KCO2H (Cmcm), (100) surface, 11.7 Å film by r2SCAN+D3(BJ) => computed band gap 4.7 eV
BiBa2KO5 (Immm) by vdW-DF2 => computed band gap 1.5 eV